{"formula": "AlYO3", "sg": "#155", "xc": "PBEsol", "density [g/cm3]": 4.806, "average nearest-neighbor distance [angstrom]": 2.010, "lattice parameter along the a axis [angstrom]": 5.331, "lattice parameter c [angstrom]": 13.80, "Y–neighbour distance averaged over the 6 closest atoms [angstrom]": 2.252, "experiment": "AlYO3 (Pnma): density = 5.37 g/cm³ (298 K, Ce-activated)"}
{"formula": "NbY2LaO7", "sg": "#63", "xc": "PBEsol", "density [g/cm3]": 5.894, "average nearest-neighbor distance [angstrom]": 2.089, "lattice parameter along the a axis [angstrom]": 10.57, "length of lattice vector b [angstrom]": 7.366, "lattice parameter c [angstrom]": 7.552, "La–neighbour distance averaged over the 4 closest atoms [angstrom]": 2.405}
{"formula": "HfGeZr2O8", "sg": "#111", "xc": "PBE", "density [g/cm3]": 7.061, "average nearest-neighbor distance [angstrom]": 1.977, "lattice parameter along the a axis [angstrom]": 5.090, "lattice parameter c [angstrom]": 5.097, "Hf–neighbour distance averaged over the 4 closest atoms [angstrom]": 2.099, "Ge–neighbour distance averaged over the 4 closest atoms [angstrom]": 1.806}
{"formula": "Hg3CdTe4", "sg": "#215", "xc": "PBEsol", "density [g/cm3]": 7.363, "average nearest-neighbor distance [angstrom]": 2.818, "lattice parameter along the a axis [angstrom]": 6.512, "Hg–neighbour distance averaged over the 4 closest atoms [angstrom]": 2.821, "Cd–neighbour distance averaged over the 4 closest atoms [angstrom]": 2.815}
{"formula": "SrCaScRuO6", "sg": "R3", "xc": "PBE", "density [g/cm3]": 4.845, "average nearest-neighbor distance [angstrom]": 2.074, "Sr–neighbour distance averaged over the 12 closest atoms [angstrom]": 2.838, "Ca–neighbour distance averaged over the 12 closest atoms [angstrom]": 2.831}
{"formula": "Hg6ZnMgSeSTe6", "sg": "#160", "xc": "PBEsol", "density [g/cm3]": 7.152, "average nearest-neighbor distance [angstrom]": 2.637, "lattice parameter along the a axis [angstrom]": 8.921, "lattice parameter c [angstrom]": 21.93, "mean nearest-neighbour (NN) separation for zinc [angstrom]": 2.350, "mean nearest-neighbour (NN) separation for magnesium [angstrom]": 2.534}
{"formula": "GeCSi2O8", "sg": "#5", "xc": "PBE", "density [g/cm3]": 3.006, "average nearest-neighbor distance [angstrom]": 1.545, "Ge–neighbour distance averaged over the 4 closest atoms [angstrom]": 1.757, "C–neighbour distance averaged over the 4 closest atoms [angstrom]": 1.396}
{"formula": "TiSi3O8", "sg": "C222", "xc": "PBEsol", "density [g/cm3]": 3.860, "average nearest-neighbor distance [angstrom]": 1.793, "lattice parameter along the a axis [angstrom]": 5.046, "length of lattice vector b [angstrom]": 8.776, "lattice parameter c [angstrom]": 5.054, "Ti–neighbour distance averaged over the 6 closest atoms [angstrom]": 1.913}
{"formula": "Y4P3N", "sg": "#221", "xc": "PBE", "density [g/cm3]": 4.585, "average nearest-neighbor distance [angstrom]": 2.756, "lattice parameter along the a axis [angstrom]": 5.513, "N–neighbour distance averaged over the 6 closest atoms [angstrom]": 2.756, "P–neighbour distance averaged over the 6 closest atoms [angstrom]": 2.756}
{"formula": "Nb2Zr4SiCN4", "sg": "#8", "xc": "PBEsol", "density [g/cm3]": 6.608, "average nearest-neighbor distance [angstrom]": 2.194, "lattice parameter along the a axis [angstrom]": 10.82, "length of lattice vector b [angstrom]": 6.010, "lattice parameter c [angstrom]": 5.807, "β angle of the conventional unit cell [degrees]": 120.6}
{"formula": "GaIn3SeS3", "sg": "#6", "xc": "PBE+D3(BJ)", "density [g/cm3]": 4.745, "average nearest-neighbor distance [angstrom]": 2.485, "lattice parameter along the a axis [angstrom]": 6.672, "length of lattice vector b [angstrom]": 3.836, "lattice parameter c [angstrom]": 8.361, "β angle of the conventional unit cell [degrees]": 105.5}
{"formula": "Sc3HfN4", "sg": "#221", "xc": "PBE", "density [g/cm3]": 6.676, "average nearest-neighbor distance [angstrom]": 2.256, "lattice parameter along the a axis [angstrom]": 4.512, "Hf–neighbour distance averaged over the 6 closest atoms [angstrom]": 2.256, "Sc–neighbour distance averaged over the 6 closest atoms [angstrom]": 2.256}
{"formula": "NiIrPd2Si8", "sg": "#10", "xc": "r2SCAN", "density [g/cm3]": 6.365, "average nearest-neighbor distance [angstrom]": 2.392, "lattice parameter along the a axis [angstrom]": 6.837, "length of lattice vector b [angstrom]": 4.014, "lattice parameter c [angstrom]": 6.881, "β angle of the conventional unit cell [degrees]": 108.0}
{"formula": "KRbMn2F6", "sg": "Fm-3m", "xc": "PBE", "remark": "not the ground state", "density [g/cm3]": 3.702, "average nearest-neighbor distance [angstrom]": 2.315, "lattice parameter along the a axis [angstrom]": 8.551, "Rb–neighbour distance averaged over the 12 closest atoms [angstrom]": 3.023, "K–neighbour distance averaged over the 12 closest atoms [angstrom]": 3.023}
{"formula": "ZnCdSn2O6", "sg": "Cm", "xc": "PBE", "density [g/cm3]": 6.203, "average nearest-neighbor distance [angstrom]": 2.052, "lattice parameter along the a axis [angstrom]": 12.52, "length of lattice vector b [angstrom]": 3.293, "lattice parameter c [angstrom]": 6.865, "β angle of the conventional unit cell [degrees]": 104.8}
{"formula": "La2Pd3PtGa3Al3", "sg": "P3m1", "xc": "PBEsol", "density [g/cm3]": 8.284, "average nearest-neighbor distance [angstrom]": 2.696, "lattice parameter along the a axis [angstrom]": 5.441, "lattice parameter c [angstrom]": 8.461, "Pd–neighbour distance averaged over the 6 closest atoms [angstrom]": 2.635, "Pt–neighbour distance averaged over the 6 closest atoms [angstrom]": 2.634}
{"formula": "Al4As3P", "sg": "P-43m", "xc": "PBE", "density [g/cm3]": 3.306, "average nearest-neighbor distance [angstrom]": 2.434, "lattice parameter along the a axis [angstrom]": 5.674, "As–neighbour distance averaged over the 4 closest atoms [angstrom]": 2.472}
{"formula": "Ta2NbGe6", "sg": "C222", "xc": "PBEsol", "density [g/cm3]": 10.37, "average nearest-neighbor distance [angstrom]": 2.655, "lattice parameter along the a axis [angstrom]": 4.940, "length of lattice vector b [angstrom]": 8.560, "lattice parameter c [angstrom]": 6.743, "Ta–neighbour distance averaged over the 10 closest atoms [angstrom]": 2.780}
{"formula": "Sc6B2TlSn", "sg": "Fm-3m", "xc": "PBEsol", "density [g/cm3]": 5.184, "average nearest-neighbor distance [angstrom]": 2.500, "lattice parameter along the a axis [angstrom]": 9.234, "Sn–neighbour distance averaged over the 12 closest atoms [angstrom]": 3.265, "Tl–neighbour distance averaged over the 12 closest atoms [angstrom]": 3.265}
{"formula": "Sc3B5As4P4", "sg": "#6", "xc": "PBEsol", "density [g/cm3]": 4.069, "average nearest-neighbor distance [angstrom]": 2.082, "lattice parameter along the a axis [angstrom]": 5.464, "length of lattice vector b [angstrom]": 3.225, "lattice parameter c [angstrom]": 14.39, "β angle of the conventional unit cell [degrees]": 99.72}
{"formula": "IrAlNb6", "sg": "#200", "xc": "PBEsol", "density [g/cm3]": 9.593, "average nearest-neighbor distance [angstrom]": 2.608, "lattice parameter along the a axis [angstrom]": 5.123, "Ir–neighbour distance averaged over the 12 closest atoms [angstrom]": 2.855, "Al–neighbour distance averaged over the 12 closest atoms [angstrom]": 2.872}
{"formula": "SnSi3", "sg": "#122", "xc": "PBEsol", "density [g/cm3]": 4.682, "average nearest-neighbor distance [angstrom]": 2.549, "lattice parameter along the a axis [angstrom]": 7.137, "lattice parameter c [angstrom]": 5.653, "Sn–neighbour distance averaged over the 6 closest atoms [angstrom]": 2.795, "Si–neighbour distance averaged over the 6 closest atoms [angstrom]": 2.666}
{"formula": "TiZrO4", "sg": "#88", "xc": "PBEsol", "density [g/cm3]": 5.288, "average nearest-neighbor distance [angstrom]": 1.895, "lattice parameter along the a axis [angstrom]": 4.950, "lattice parameter c [angstrom]": 10.41, "Ti–neighbour distance averaged over the 4 closest atoms [angstrom]": 1.846, "experiment": "TiZrO4 (orthorhombic, Pbcn): density = 5.15 g/cm³ (theoretical density from unit cell)"}
{"formula": "SiGe5N8", "sg": "#166", "xc": "PBEsol", "density [g/cm3]": 6.133, "average nearest-neighbor distance [angstrom]": 1.913, "lattice parameter along the a axis [angstrom]": 5.779, "lattice parameter c [angstrom]": 14.13, "Si–neighbour distance averaged over the 4 closest atoms [angstrom]": 1.922, "Ge–neighbour distance averaged over the 4 closest atoms [angstrom]": 1.949}
{"formula": "ZnCdSn2O4", "sg": "#123", "xc": "PBEsol", "density [g/cm3]": 7.205, "average nearest-neighbor distance [angstrom]": 2.376, "lattice parameter along the a axis [angstrom]": 4.820, "lattice parameter c [angstrom]": 4.753, "Sn–neighbour distance averaged over the 6 closest atoms [angstrom]": 2.399}
{"formula": "HfGeSi4N8", "sg": "#6", "xc": "PBEsol", "density [g/cm3]": 4.826, "average nearest-neighbor distance [angstrom]": 1.764, "lattice parameter along the a axis [angstrom]": 7.783, "length of lattice vector b [angstrom]": 3.014, "lattice parameter c [angstrom]": 7.815, "β angle of the conventional unit cell [degrees]": 116.8}
{"formula": "ZrHf3TeS4Se3", "sg": "#8", "xc": "r2SCAN+D3(BJ)", "density [g/cm3]": 6.243, "average nearest-neighbor distance [angstrom]": 2.604, "lattice parameter along the a axis [angstrom]": 25.62, "length of lattice vector b [angstrom]": 3.714, "lattice parameter c [angstrom]": 6.437, "β angle of the conventional unit cell [degrees]": 103.6}
{"formula": "Bi2K4O5", "sg": "#38", "xc": "PBE", "density [g/cm3]": 4.282, "average nearest-neighbor distance [angstrom]": 2.322, "lattice parameter along the a axis [angstrom]": 6.549, "length of lattice vector b [angstrom]": 4.092, "lattice parameter c [angstrom]": 18.94, "Bi–neighbour distance averaged over the 2 closest atoms [angstrom]": 2.059}
{"formula": "Zn2Mg3Cd3S5Se3", "sg": "#8", "xc": "PBE", "density [g/cm3]": 3.940, "average nearest-neighbor distance [angstrom]": 2.465, "lattice parameter along the a axis [angstrom]": 27.79, "length of lattice vector b [angstrom]": 4.119, "lattice parameter c [angstrom]": 7.150, "β angle of the conventional unit cell [degrees]": 104.9}
{"formula": "AlIn3P2AsSb", "sg": "Cm", "xc": "PBEsol", "density [g/cm3]": 4.864, "average nearest-neighbor distance [angstrom]": 2.512, "lattice parameter along the a axis [angstrom]": 14.67, "length of lattice vector b [angstrom]": 8.467, "lattice parameter c [angstrom]": 8.470, "β angle of the conventional unit cell [degrees]": 125.1}
{"formula": "Ta3NbV2N6", "sg": "P3", "xc": "PBE", "density [g/cm3]": 10.41, "average nearest-neighbor distance [angstrom]": 2.035, "lattice parameter along the a axis [angstrom]": 5.146, "lattice parameter c [angstrom]": 5.714, "Nb–neighbour distance averaged over the 3 closest atoms [angstrom]": 2.146, "V–neighbour distance averaged over the 3 closest atoms [angstrom]": 2.031}
{"formula": "ZnMgGeO4", "sg": "#74", "xc": "PBEsol", "density [g/cm3]": 5.250, "average nearest-neighbor distance [angstrom]": 1.872, "lattice parameter along the a axis [angstrom]": 5.843, "length of lattice vector b [angstrom]": 5.904, "lattice parameter c [angstrom]": 8.299, "Ge–neighbour distance averaged over the 4 closest atoms [angstrom]": 1.790}